Ca2La2CuAgP4 in Cm, no. 8 by DFT-HSE06 -> theoretical smallest direct gap 0.818 eV
half-Heusler CoNbSb, in the CoZnSb lattice by PBEsol+DMFT -> theoretical band gap 0.0 eV
ordered CdS0.4Se0.6 in R3m, no. 160, (0001) in-plane biaxial strain of +1%, no out-of-plane cell relaxation by DFT-HSE06 (remark: without LO-TO splitting) -> highest zone-center phonon 284 cm-1
TiNb2WN4 in Pmm2, no. 25 by DFT-PBEsol -> bulk modulus 346 GPa
NbMn4Mg in F-43m, no. 216 by MACE-MPA-0 (machine-learned potential) -> volume 13 Å³/atom
Al3PSb2 in I-4m2, no. 119, biaxially strained by +0.5% in the (110) plane by DFT-r2SCAN -> volume 26 Å³/atom
Y2Rh2Cu in Immm, no. 71 by AM05 -> density of states within about 0.2 eV of the Fermi level 0.556 states/eV per atom
scandium tantalate in I-4m2, no. 119, -1.5% [001] uniaxial strain by OFR2 -> energy relative to the unstrained cell 1.354 meV/atom, uniaxial stress, positive in tension -1.982 GPa
Zn3Ga3Te2SeI3 in P31m, no. 157, in the Hg3Ga3Te2SeI3 lattice by HSE06+D3 -> lowest optical phonon at the zone centre (negative if imaginary) 44.90 cm⁻¹
Ruddlesden–Popper Sr3Ti2O7 in I4/mmm, no. 139, biaxially strained by +0.8% in the (001) plane by DFT-HSE06 -> theoretical smallest direct gap 3.699 eV
TiPdZn2 in Imm2, no. 44 by WC -> volume 14 Å³/atom
HfNbPtS6 in P3m1, no. 156 by DFT (LDA) -> formation energy -1.1 eV/atom
Ta2Si in I4/mcm, +2.4% uniaxial strain along [100] by HISS -> density of states within about 0.2 eV of the Fermi level 0.338 states/eV per atom, energy relative to the unstrained cell 7.102 meV/atom, uniaxial stress, positive in tension 6.207 GPa
GeSi5 in I-4m2, no. 119, -2.4% [001] uniaxial strain by DFT-HSE06 -> theoretical band gap 0.8 eV
hcp aluminum in P63/mmc, no. 194, +1.6% [0001] uniaxial strain by DFT (LDA) (remark: without LO-TO splitting) -> highest zone-center phonon 303 cm-1
Ag7Sn in Fm-3m, no. 225, biaxially strained by +0.5% in the (111) plane by GFN1-xTB (tight binding) -> energy relative to the unstrained cell 0.533 meV/atom, mean in-plane stress, positive in tension 0.904 GPa